Calculated properties

With r2SCAN, we obtain for AgMg4SrZn2 (R-3m, rhombohedral) a reflectance (450 nm) of 74 %, a reflectance (550 nm) of 75 %, a reflectance (633 nm) of 75 % and a reflectance (650 nm) of 74 %. With r2SCAN, we obtain for CNiPdY2 (P4/mmm, tetragonal) a reflectance (450 nm) of 45 %, a reflectance (550 nm) of 46 %, a reflectance (633 nm) of 51 % and a reflectance (650 nm) of 51 %. Calculations on orthorhombic dinickel germanide with r2SCAN yield a reflectance (450 nm) of 44 %, a reflectance (550 nm) of 51 %, a reflectance (633 nm) of 52 % and a reflectance (650 nm) of 53 %. Calculations on CuSc6Se2 (P-62m, hexagonal) with r2SCAN yield a reflectance (450 nm) of 39 %, a reflectance (550 nm) of 50 %, a reflectance (633 nm) of 53 % and a reflectance (650 nm) of 53 %. With r2SCAN, we obtain for SeTa2 (C2/m, monoclinic) a reflectance (450 nm) of 47 %, a reflectance (550 nm) of 50 %, a reflectance (633 nm) of 52 % and a reflectance (650 nm) of 53 %. With r2SCAN, we obtain for BiC2GeHf4 (P-6m2, hexagonal) a reflectance (450 nm) of 50 %, a reflectance (550 nm) of 53 %, a reflectance (633 nm) of 52 % and a reflectance (650 nm) of 52 %. With r²SCAN+rVV10, we obtain for Au3MgSb4Sr2 (P-4m2, tetragonal) a reflectance (450 nm) of 45 %, a reflectance (550 nm) of 44 %, a reflectance (633 nm) of 43 % and a reflectance (650 nm) of 42 %. With r2SCAN, we obtain for MgHf5Rh6 (Immm) a reflectance (450 nm) of 35 %, a reflectance (550 nm) of 35 %, a reflectance (633 nm) of 47 % and a reflectance (650 nm) of 49 %. Calculations on InPd2Y (P63/mmc, hexagonal) with r2SCAN yield a reflectance (450 nm) of 37 %, a reflectance (550 nm) of 38 %, a reflectance (633 nm) of 58 % and a reflectance (650 nm) of 63 %. With r²SCAN+rVV10, we obtain for Bi4Ca2Ga (I4/mmm, tetragonal) a reflectance (450 nm) of 69 %, a reflectance (550 nm) of 73 %, a reflectance (633 nm) of 73 % and a reflectance (650 nm) of 73 %. Calculations on Y8CSe3S4 (R-3m) with r2SCAN yield a reflectance (450 nm) of 22 %, a reflectance (550 nm) of 29 %, a reflectance (633 nm) of 47 % and a reflectance (650 nm) of 50 %. Calculations on Al3Hf3IrSi2 (P-62m, hexagonal) with r2SCAN yield a reflectance (450 nm) of 47 %, a reflectance (550 nm) of 55 %, a reflectance (633 nm) of 54 % and a reflectance (650 nm) of 53 %. With r2SCAN, we obtain for Pt2YZn3 (P6/mmm, hexagonal) a reflectance (450 nm) of 45 %, a reflectance (550 nm) of 55 %, a reflectance (633 nm) of 69 % and a reflectance (650 nm) of 71 %. Calculations on GeRu2Y3 (P4/mmm, tetragonal) with r2SCAN yield a reflectance (450 nm) of 43 %, a reflectance (550 nm) of 51 %, a reflectance (633 nm) of 57 % and a reflectance (650 nm) of 57 %. With r2SCAN, we obtain for Ag3Au4Ga2 (C2/m) a reflectance (450 nm) of 64 %, a reflectance (550 nm) of 75 %, a reflectance (633 nm) of 81 % and a reflectance (650 nm) of 82 %. With r2SCAN, we obtain for Cu4GaGe3Y2 (P-4m2, tetragonal) a reflectance (450 nm) of 49 %, a reflectance (550 nm) of 51 %, a reflectance (633 nm) of 50 % and a reflectance (650 nm) of 50 %.